Simulation summary

compound; case; functional; result
gas-phase reaction SiEt3 → SiEt2 + Et; -; PBE0-D3(BJ); "Si-C internuclear distance to the outgoing ligand in the undissociated reactant 1.890 angstrom; sum of Wiberg-Mayer bond orders to the leaving ligand 0.91; relaxed bond stiffness (inverse compliance) of the bond being cleaved 258 N/m; Bader charge of the leaving ligand in the reactant -0.68 e; D_e (frozen fragment geometries) 324 kJ mol⁻¹"
gas-phase reaction SiMe(OMe)3 → Si(OMe)3 + Me; -; PBE0-D3(BJ); "Si-C internuclear distance to the outgoing ligand in the undissociated reactant 1.848 angstrom; sum of Wiberg-Mayer bond orders to the leaving ligand 0.83; relaxed bond stiffness (inverse compliance) of the bond being cleaved 310 N/m; Bader charge of the leaving ligand in the reactant -0.70 e; D_e (frozen fragment geometries) 447 kJ mol⁻¹"
the gas-phase reaction Si(NMe2)3(dmp) → Si(NMe2)3 + dmp; dmp: 3-dimethylaminopropyl; PBE0-D3(BJ); "Si-C internuclear distance to the outgoing ligand in the undissociated reactant 1.872 angstrom; Si-N internuclear distance to the outgoing ligand in the undissociated reactant 4.727 angstrom; sum of Wiberg-Mayer bond orders to the leaving ligand 0.83; relaxed bond stiffness (inverse compliance) of the bond being cleaved 281 N/m; Bader charge of the leaving ligand in the reactant -0.71 e; D_e (frozen fragment geometries) 421 kJ mol⁻¹"
the gas-phase reaction Si(iPr)(OMe)3 → Si(OMe)3 + iPr; -; PBE0-D3(BJ); "Si-C internuclear distance to the outgoing ligand in the undissociated reactant 1.861 angstrom; sum of Wiberg-Mayer bond orders to the leaving ligand 0.80; relaxed bond stiffness (inverse compliance) of the bond being cleaved 293 N/m; Bader charge of the leaving ligand in the reactant -0.69 e; D_e (frozen fragment geometries) 408 kJ mol⁻¹"
gas-phase reaction Si(CH2SiMe3)Cl3 → SiCl3 + CH2SiMe3; -; PBE0-D3(BJ); "Si-C internuclear distance to the outgoing ligand in the undissociated reactant 1.830 angstrom; sum of Wiberg-Mayer bond orders to the leaving ligand 0.89; relaxed bond stiffness (inverse compliance) of the bond being cleaved 312 N/m; Bader charge of the leaving ligand in the reactant -0.63 e; D_e (frozen fragment geometries) 438 kJ mol⁻¹"
gas-phase reaction SiMe3(OtBu) → SiMe2(OtBu) + Me; -; PBE0-D3(BJ); "Si-C internuclear distance to the outgoing ligand in the undissociated reactant 1.873 angstrom; sum of Wiberg-Mayer bond orders to the leaving ligand 0.85; relaxed bond stiffness (inverse compliance) of the bond being cleaved 281 N/m; Bader charge of the leaving ligand in the reactant -0.72 e; D_e (frozen fragment geometries) 426 kJ mol⁻¹"
gas-phase reaction SiH2(C2H4) → SiH2 + C2H4; -; PBE0-D3(BJ); "Si-C internuclear distance to the outgoing ligand in the undissociated reactant 1.847 angstrom; sum of Wiberg-Mayer bond orders to the leaving ligand 1.86; Bader charge of the leaving ligand in the reactant -1.23 e; D_e (frozen fragment geometries) 422 kJ mol⁻¹"
gas-phase reaction SiMe2(OH)2 → SiMe(OH)2 + Me; -; PBE0-D3(BJ); "Si-C internuclear distance to the outgoing ligand in the undissociated reactant 1.856 angstrom; sum of Wiberg-Mayer bond orders to the leaving ligand 0.84; relaxed bond stiffness (inverse compliance) of the bond being cleaved 303 N/m; Bader charge of the leaving ligand in the reactant -0.70 e; D_e (frozen fragment geometries) 439 kJ mol⁻¹"